Simulation summary

Crystal, Case, Functional, Remark, Result
bare Mo(110) slab, "reaction GaMe3 → C3H8Ga* + H* (by C-H scission; GaMe3 = trimethylgallium) at a full inhibitor layer of butanethiol (bound by BuSH → C4H9S* + ½ H2; 5.9 per nm²), simulation cell cross-section 1.54 nm²", r2SCAN+rVV10, an unconfirmed saddle, Bader charge of the reacting C atom at the transition state -0.69 e; Bader charge of the reacting H atom at the transition state -0.10 e
bare Ru(0001) slab, "reaction RuCpEt(CO)2 → Ru(C5H5)Et(CO)* + CO* (RuCpEt(CO)2 = dicarbonyl(cyclopentadienyl)(ethyl)ruthenium), simulation cell cross-section 1.01 nm²", r2SCAN+rVV10, -, Bader charge of the reacting C atom at the transition state 0.73 e
"4H-SiC(0001), otherwise H-terminated", "reaction SiH2(g) + CH3* → CH2(SiH3)* (insertion in a surface bond) at a surface Si atom, with an H-terminated Si neighbour, 0.98 nm² supercell", r2SCAN+rVV10, -, Bader charge of the reacting C atom at the transition state -1.00 e; Bader charge of the reacting H atom at the transition state -0.37 e; Bader charge of the reacting Si atom at the transition state 1.92 e
clean TiN (100) facet, "reaction [C4H9O3P]H* + RuO4 → [C4H9O3P]ORuO2(OH)* at a full inhibitor layer of butylphosphonic acid (bound by BuPO3H2 → PC4H10O3* + ½ H2; 5.6 per nm²), simulation cell cross-section 1.78 nm²", r2SCAN+rVV10, an unconfirmed saddle; its electronic state is in doubt, Bader charge of the reacting C atom at the transition state -0.08 e; Bader charge of the reacting H atom at the transition state 0.45 e
"hydroxylated α-cristobalite SiO2(101) (single silanols, 4.9 OH/nm²)", "reaction O-InMe2* + H → O-InMe(CH2)* + H2 (hydrogen abstraction by a radical; following O-H* + InMe3 → O-InMe2* + CH4; the grafted In is bonded to one O and one OH of the surface), slab area 1.63 nm² per cell", r2SCAN+rVV10, charges from the smooth valence density, Bader charge of the reacting C atom at the transition state -0.44 e
bare W(110) slab, "reaction W(CO)6 → W(CO)5* + CO*, simulation cell cross-section 1.13 nm²", r2SCAN+rVV10, other bonds change too, Bader charge of the reacting C atom at the transition state -0.06 e
"hydroxylated β-Ga2O3(010), with 5.8 terminal OH and 5.8 bridging OH per nm²", "reaction O-GaMe2* + O → O-GaMe(CH2)* + OH (hydrogen abstraction by a radical; following O-H* + GaMe3 → O-GaMe2* + CH4; the grafted Ga is bonded to one O and one OH of the surface), 1.37 nm² cell", r2SCAN+rVV10, -, Bader charge of the reacting C atom at the transition state -0.50 e; Bader charge of the reacting H atom at the transition state 0.26 e; Bader charge of the reacting O atom at the transition state -0.40 e
amorphous Si3N4 with surface densities of 4.3 NH2 and 4.3 NH per nm², "reaction [C3H6Cl2Si]H* + RuO4 → [C3H6Cl2Si]ORuO2(OH)* at a full inhibitor layer of trichloro(propyl)silane (bound by Si(nPr)Cl3 + H* → SiC3H7Cl2* + HCl; 2.6 per nm²), simulation cell cross-section 1.16 nm²", r2SCAN+rVV10, one patch of a glass that a learned potential made; the slab has a lower form, Bader charge of the reacting C atom at the transition state -0.84 e; Bader charge of the reacting H atom at the transition state 0.44 e
bare Co(0001) slab, "reaction Ru(C6H6)(chd) → C12H13Ru* + H* (by C-H scission; Ru(C6H6)(chd) = (benzene)(1,3-cyclohexadiene)ruthenium), simulation cell cross-section 0.84 nm²", r2SCAN+rVV10, crowded by its periodic images, Bader charge of the reacting C atom at the transition state -0.29 e; Bader charge of the reacting H atom at the transition state -0.10 e
hydroxylated m-HfO2(-111) with 2.3 terminal and 2.3 bridging OH groups per nm², "reaction O-Hf(C5H5)(NMe2)2* + O3 → O-Hf(C5H5)(NMe2)(NMeCH2-OOOH)* (oxidant's insertion; following O-H* + HfCp(NMe2)3 → O-Hf(C5H5)(NMe2)2* + HNMe2; the grafted Hf is bonded to two O of the surface), periodic surface cell, 1.31 nm²", r2SCAN+rVV10, -, Bader charge of the reacting C atom at the transition state 0.21 e; Bader charge of the reacting H atom at the transition state 0.32 e
"Pt (111) surface, no adsorbates", "etch step CH3Cl(g) → CH3 (on 1 Pt) + Cl (on 3 Pt) (CH3Cl breaking its C-Cl bond), 1.07 nm^2 surface supercell", r2SCAN+rVV10, its electronic state is in doubt, Bader charge of the reacting C atom at the transition state -0.08 e; Bader charge of the reacting Cl atom at the transition state -0.29 e
amorphous TiO2 film surface with an areal OH density of 4.1/nm², "reaction C2H3O2* + H2O → AcOH + OH* at a full inhibitor layer of acetic acid (bound by AcOH + OH* → C2H3O2* + H2O; 4.1 per nm²), simulation cell cross-section 1.46 nm²", r2SCAN+rVV10, one patch of a glass that a learned potential made, Bader charge of the reacting C atom at the transition state 1.68 e; Bader charge of the reacting H atom at the transition state 0.64 e
(10-10) face of AlN with all outermost Al singly NH2-terminated and all outermost N singly H-terminated, "reaction N-AlMe(OiPr)* + N → N-AlMe(OCMe2)* + NH (hydrogen abstraction by a radical; following N-H* + AlMe2(OiPr) → N-AlMe(OiPr)* + CH4; the grafted Al is bonded to one N and one NH2 of the surface), slab area 0.93 nm² per cell", r2SCAN+rVV10, charges from the smooth valence density, Bader charge of the reacting C atom at the transition state 0.54 e; Bader charge of the reacting H atom at the transition state 0.25 e; Bader charge of the reacting N atom at the transition state -0.32 e
bare Ir(111) slab, "reaction Ru(tmm)(CO)3 → C7H5O3Ru* + H* (by C-H scission; Ru(tmm)(CO)3 = tricarbonyl(trimethylenemethane)ruthenium), simulation cell cross-section 1.02 nm²", r2SCAN+rVV10, -, Bader charge of the reacting C atom at the transition state -0.26 e; Bader charge of the reacting H atom at the transition state 0.05 e
bare Cu(111), "reaction HfCp(NMe2)3 → C11H22HfN3* + H* (by C-H scission; HfCp(NMe2)3 = (cyclopentadienyl)tris(dimethylamido)hafnium), 0.88 nm² cell", r2SCAN+rVV10, -, Bader charge of the reacting C atom at the transition state 0.60 e; Bader charge of the reacting H atom at the transition state -0.26 e